ZnSe (110) covered by rhombohedral BaTiO3 (11-20) by r2SCAN+rVV10 => work of separation 1.04 J/m², shortest distance across 2.01 Å, interface dipole -1.98 eV
Pt2Te3 (0001) covered by NiTe2 (0001) by r2SCAN+rVV10 => work of separation 0.58 J/m², shortest distance across 3.47 Å, contact potential 0.02 eV
TbNiSb (110) covered by CuNbO3 (110) by r2SCAN+rVV10 => work of separation 1.39 J/m², shortest distance across 1.98 Å, interface dipole 1.44 eV
TaNi2 (110) covered by hexagonal C (0001) by r2SCAN+rVV10 => work of separation 0.61 J/m², shortest distance across 2.24 Å, contact potential -0.50 eV
Fm-3m NbC(100) on I41/amd ThSiO4(110) by r2SCAN+rVV10 (remark: this method failed a lab check: work of separation) => work of separation 1.05 J/m²
CaF2 (111) covered by InVO4 (010) by r2SCAN+rVV10 => work of separation 0.68 J/m², shortest distance across 2.06 Å, interface dipole 1.54 eV
Si2CN4 (100) covered by ferroelectric orthorhombic HfO2 (110) by r2SCAN+rVV10 => work of separation 2.20 J/m², shortest distance across 1.63 Å, interface dipole -1.09 eV
TiO2 (112) (I4_1/amd) covered by KMgH3 (100) by r2SCAN+rVV10 => work of separation 0.99 J/m², shortest distance across 1.81 Å, interface dipole -1.83 eV
rhombohedral MoS2 (0001) covered by SrMg2As2 (0001) by r2SCAN+rVV10 => work of separation 0.50 J/m², shortest distance across 2.74 Å, interface dipole -1.08 eV
P42/mnm MoO2(101) on F-43m AlSb(110) by r2SCAN+rVV10 (remark: this method failed a lab check: work of separation) => work of separation 1.15 J/m²
P4/nmm NdSF(001) on Fm-3m MgO(100) by r2SCAN+rVV10 => work of separation 0.36 J/m², shortest distance across 3.03 Å, interface dipole 0.28 eV
TiAl (101) covered by Ti5Si4 (001) by r2SCAN+rVV10 => work of separation 3.18 J/m², shortest distance across 2.45 Å, contact potential 0.01 eV